formula  space group  system  method  remark  result
tetragonal Pd$_{2}$Ni  I4/mmm  spins alternating (101) planes  HSE  doubtful: the cells may be in different spin or electronic states, so their differences needn't come from the stated change  DOS within ~0.4 eV of E$_{F}$ 0.409 states/eV per atom; largest atomic spin magnetic moment 1.488 μ_B
monoclinic TaPt$_{3}$Se$_{8}$  C2/m  -0.8% uniaxial strain along [001]  rMS-RPBEl  -  DOS within ~0.4 eV of E$_{F}$ 0.267 states/eV per atom
triclinic Sr$_{3}$Au$_{2}$Sn$_{3}$Pb  P$\bar{1}$  P1 order with 0% unlike pairs  HSE  -  DOS within ~0.4 eV of E$_{F}$ 0.333 states/eV per atom
CdCu7O8  P3m1  -  DFT-LDA  -  DOS within ~0.4 eV of E$_{F}$ 1.020 states/eV per atom
orthorhombic AgSbTe  Pnma  -  LAK  -  DOS within ~0.4 eV of E$_{F}$ 0.114 states/eV per atom
FeIr3  Pm-3m  +1.6% uniaxial strain along [001]  WC  -  DOS within ~0.4 eV of E$_{F}$ 1.097 states/eV per atom; largest atomic spin magnetic moment 2.246 μ_B
trigonal HfAlNbN3  P3m1  -  HSE  -  DOS within ~0.4 eV of E$_{F}$ 0.148 states/eV per atom
orthorhombic Rh$_{2}$ZnPdBi$_{8}$  Cmmm  -  GGA-PBEsol  -  DOS within ~0.4 eV of E$_{F}$ 0.415 states/eV per atom; ΔE vs. I4/mmm order 4.121 meV atom⁻¹
LaYScGaC  Pmmm  -1.6% biaxial strain in the (001) plane  GGA-PBEsol  -  DOS within ~0.4 eV of E$_{F}$ 0.544 states/eV per atom; E(ε) − E(0) 6.057 meV atom⁻¹; direction-averaged in-plane stress σ$_{ip}$ (positive for tension) -2.655 GPa
rhombohedral Hf$_{3}$Si$_{4}$C$_{2}$Ge$_{5}$  R3m  -  TASK  -  DOS within ~0.4 eV of E$_{F}$ 0.359 states/eV per atom
tetragonal Pd$_{6}$AgAuZn$_{4}$  I4/mmm  -  BEEF-vdW  -  DOS within ~0.4 eV of E$_{F}$ 0.241 states/eV per atom
rhombohedral Si$_{7}$C$_{5}$Ge$_{2}$  R3m  at 1 GPa  r²SCAN  -  DOS within ~0.4 eV of E$_{F}$ 0.164 states/eV per atom
tetragonal Sr$_{4}$In$_{2}$C  I4$_{1}$/amd  -  MS-PBEl  -  DOS within ~0.4 eV of E$_{F}$ 0.895 states/eV per atom
Sn4Zn4Te3Se5  Cm  -  HSE  -  DOS within ~0.4 eV of E$_{F}$ 0.124 states/eV per atom
rhombohedral Ca$_{4}$Co$_{3}$Ir$_{3}$Pb$_{2}$  R$\bar{3}$m  -  PBEsol+SOC  -  DOS within ~0.4 eV of E$_{F}$ 1.025 states/eV per atom; largest atomic spin magnetic moment 1.453 μ_B; largest absolute orbital contribution to an atom's magnetic moment 0.167 μ_B
monoclinic Ge$_{5}$Si$_{4}$C$_{3}$  Pm  +5.4% shear strain between [001] and [010]  GGA-PBEsol  -  DOS within ~0.4 eV of E$_{F}$ 0.122 states/eV per atom; E(ε) − E(0) 9.435 meV atom⁻¹; tangential stress 3.378 GPa